(101)-oriented alpha-cristobalite SiO2 with 4.9 Q3 Si-OH surface sites per nm², band of the antisymmetric Ge-O stretch of OH bonded to Ge (one mode per cell) at the reacting site before the step Ge-O-H* + Hf(NMe2)4 → Ge-O-Hf(NMe2)3* + HNMe2 (earlier: GeCl4 binds at O-H and loses Cl as HCl, then H2O replaces the grafted group's Cl with OH, releasing HCl (three times)), 1.6 nm² surface cell by r2SCAN+rVV10 => average length of the stretching bonds 1.749 Å, Cartesian IFC between the bonded atoms in the bond direction 24.6 eV/Å², share of the assigned vibration in the band 74 %
bare (0001)-oriented Ru, band of the antisymmetric Ru-N stretch of NH bonded to three Ru (2 modes per cell) at the reacting site after the step NH2* → NH* + H* (earlier: NH2 is adsorbed alone), 1.0 nm² surface cell by rev-vdW-DF2 (remark: the product may have lower forms) => average length of the stretching bonds 2.011 Å
β-Si3N4(0001) with 6.0 NH2 and 6.0 NH per nm², band of the symmetric C-H stretch of CH3 bonded to C (one mode per cell) at the reacting site after the step N-H* + Si(nPr)(OMe)3 → N-Si(nPr)(OMe)2* + MeOH, 1.5 nm² cell by r2SCAN+rVV10 (remark: the product may have lower forms) => average length of the stretching bonds 1.095 Å, Cartesian IFC between the bonded atoms in the bond direction 29.3 eV/Å²
(001) face of silicon (2×1 structure, rest of the surface covered with H), band of the Ge-C stretch of CH3 bonded to Ge (one mode per cell) at the reacting site after the step SiH3CH3(g) → SiH3* + CH3* (at the two atoms of one dimer (bare Ge and bare Ge)), 2.4 nm² surface cell by PBEsol (remark: the product may have lower forms) => average length of the stretching bonds 1.966 Å